Calculated properties

SiTi2 [#140]
functional: v2-sregTM
N(E) within ~0.2 eV of EF: 0.486 states/eV per atom

AuNiPd4Sn2 [#38]
functional: OFR2
N(E) within ~0.2 eV of EF: 0.449 states/eV per atom